Simulation summary

| compound | symmetry | system | method | remark | result |
|---|---|---|---|---|---|
| rhombohedral PbSnTe2 | R-3m | - | r2SCAN+rVV10 | - | average volume per atom 33 Å3/atom |
| monoclinic AuRuF7 | P21 | - | r2SCAN+rVV10 | - | crystallographic density D_x 5.67 g/cm3; formation energy with respect to competing phases 5 meV/atom; crystal binding energy relative to isolated atoms 3.50 eV per atom |
| Ba3Rh8O16 | P-4m2 | - | r²SCAN | - | heat of formation -1.3 eV per atom |
| monoclinic TiTe3 (titanium tritelluride) | P21/m | - | r2SCAN+rVV10 | - | net spin moment 0.0 μB/atom |
| Co2GaAs | P21 | - | r²SCAN | - | largest site-resolved magnetic moment 1.07 μ_B; magnetic polarization J 0.00 T; absolute DOS spin polarization at E_F 0.00 % |
| rhombohedral BaGe2NbN5 | R3m | - | r2SCAN+rVV10 | - | heat of formation -0.7 eV per atom |
| rhombohedral Tl6IrO12(0001) surface | R-3 | - | r²SCAN | - | surface energy 0.5 J m-2 |
| CaAg2WS4 | P1 | - | r²SCAN | - | theoretical E_g (direct) 0.38 eV |
| tetragonal NaZnAs | P4/nmm | - | r²SCAN | - | heat of formation -0.5 eV per atom |
| MgAg4Bi2 | C2/m | - | r2SCAN+rVV10 | - | average volume per atom 23 Å3/atom |
| tetragonal ordered Mg0.5Zn0.5Sb | P4/nmm | - | r2SCAN+rVV10 | - | net spin moment 0.0 μB/atom |
| triclinic Li2Mn2GaTe5(100) surface | P1 | - | r²SCAN | - | surface energy 0.3 J m-2 |
| monoclinic Ni3SnTe4 | C2/m | - | r2SCAN+rVV10 | - | net spin moment 0.0 μB/atom |
| triclinic MgSn18S41 | P1 | scheme: MBD-FI, parts: layers | HSE06 without dispersion (on r2SCAN+rVV10's structures) | - | HSE06 exfoliation energy without dispersion correction -5.2 meV Å⁻² |
| K2MnO4 | Pnma | - | r2SCANh | the magnetic order is undecided | net spin moment 0.1 μB/atom |
| rhombohedral La12V6Sn | R-3 | ISPIN = 1 | r²SCAN | - | average volume per atom 29 Å3/atom |